Computed values

r²SCAN run on hexagonal Ti2NiAl3 in P63/mmc finished: cell volume per atom = 15 Å³/atom
r2SCAN+rVV10 run on monoclinic TlIrTeBr2 in C2/m finished: cell volume per atom = 27 Å³/atom
r²SCAN run on AgH3SO5 in P1 finished: magnetic moment per atom = 0.0 μB per atom
r2SCAN+rVV10 run on orthorhombic SrLu2Se4 in Pnma finished: enthalpy of formation = -2.2 eV atom⁻¹
the learned potential PET-OMATPES, at its own relaxed structure and not DFT's run on trigonal Rb2Co3As2O9 in P321 finished: V_0 (MLIP-relaxed structure) = 15.50 Å³/atom, MLFF-predicted E_form after MLFF relaxation = -1.380 eV atom⁻¹, formation energy with respect to competing phases, with relaxations and energies from the same ML interatomic potential = 135 meV per atom
HSE06 run on tetragonal BeCN2 in I-42d finished: computed band gap = 5.8 eV
r²SCAN run on hexagonal Zr2Ni3Si in P63/mmc finished: cell volume per atom = 14 Å³/atom
PBE run on orthorhombic Rb2Li3InTe4 in C222 finished: enthalpy of formation = -0.9 eV atom⁻¹
PBEsol+DMFT at 600 K, paramagnetic run on orthorhombic Co3OF4 in Cmcm, double counting: following, kelvin: 600 finished: E_g (DMFT, paramagnetic) = 5.0 eV, largest long-lived local moment along one axis in paramagnetic DMFT = 2.9 Bohr magnetons, largest DMFT instantaneous on-site magnetic moment (z component) = 2.94 Bohr magnetons
r2SCAN+rVV10 run on CsRb3Cl4 in P4/mmm finished: cell volume per atom = 31 Å³/atom
r2SCAN+rVV10 run on rhombohedral Sn3Ir2Te3 in R-3 finished: computed band gap = 0.3 eV
r²SCAN run on rhombohedral Sr7La2O10 in R-3m finished: cell volume per atom = 17 Å³/atom
HSEsol run on NaMgSb in P63/mmc finished: computed smallest direct gap = 0.46 eV, theoretical density = 3.72 g/cc, energy above the lowest-energy combination of other phases = 107 meV per atom
PBE run on orthorhombic Li2MnH5 in Cmcm, spin-paired calculation finished: theoretical density = 2.31 g/cc, energy of cohesion = 2.47 eV atom⁻¹, D(E_F) = 0.86 per eV per atom
r²SCAN run on 2H-SrNiO3 finished: enthalpy of formation = -1.9 eV atom⁻¹
r2SCANh run on wurtz-kesterite Cu2ZnSiS4, spin-paired calculation finished: computed band gap = 2.9 eV; vs measured: Cu2ZnSiS4 (orthorhombic, wurtzite-derived, Pmn21): band gap 3.25 eV
r²SCAN run on monoclinic TlSnS2 in C2/m finished: D(E_F) = 0.443 per eV per atom
PBE run on MnVF4 in Cmmm finished: cell volume per atom = 13 Å³/atom
r2SCAN+rVV10 run on cubic ScOs2Sb in Fm-3m finished: theoretical density = 14.14 g/cc, energy above the lowest-energy combination of other phases = 346 meV per atom, energy of cohesion = 6.27 eV atom⁻¹, D(E_F) = 0.01 per eV per atom
HSE06 run on tetragonal ThNCl in P4/nmm finished: enthalpy of formation = -2.3 eV atom⁻¹
HSE06 run on orthorhombic Na2PtO2 in Immm finished: computed band gap = 3.0 eV
r2SCAN+rVV10 run on monoclinic BaSrI3 in Cc finished: enthalpy of formation = -1.8 eV atom⁻¹
r²SCAN run on orthorhombic PbCO3 in P212121 finished: theoretical density = 5.39 g/cc, energy above the lowest-energy combination of other phases = 47 meV per atom, energy of cohesion = 5.24 eV atom⁻¹; vs measured: PbCO3 (Pnma): cohesive energy 2358.3 kJ/mol (standard enthalpy of atomisation at 298 K); PbCO3 (cerussite, Pnma): density 6.5 g/cm³ (approximate value)
r²SCAN run on monoclinic SrGaRuO5 in C2/c finished: magnetic moment per atom = 0.0 μB per atom
r2SCAN+U run on K3FeF6 in I4/m finished: cell volume per atom = 16 Å³/atom
HSE06 run on trigonal Ba2MgH6 in P-3m1 finished: cell volume per atom = 14 Å³/atom
an independent-particle absorption spectrum (r2SCAN+rVV10, shifted to HSE06's gap) run on monoclinic Li3CaVN3 in C2/m, gap: HSE06, wavelength: 589, thickness: 500 finished: computed energy of the absorption threshold above the fundamental gap = 0.01 eV, spread of the absorption onset energy E_onset between polarisations = 0.29 eV, linear absorption coefficient at a wavelength of 589 nm = 8.47 per μm, theoretical maximum solar cell efficiency for a film 500 nm thick = 33.0 %, real refractive index (589 nm) = 2.82, double refraction for 589 nm light = 0.541
r²SCAN run on trigonal TiSi3O8 in P3221 finished: magnetic moment per atom = 0.0 μB per atom
HSE06 run on K2MgF4 in I4/mmm finished: computed smallest direct gap = 8.99 eV
HSE06 run on orthorhombic MnF2 in Pbcn finished: computed band gap = 4.9 eV; vs measured: MnF2 (rutile, P42/mnm): band gap 9.0 eV
r2SCAN+U run on monoclinic RbCo3O6 in C2/m finished: cell volume per atom = 14 Å³/atom
r²SCAN run on tetragonal Li2Gd3Mg13Ru2 in P4/mmm finished: absolute spin polarisation at the Fermi level = 0.0 %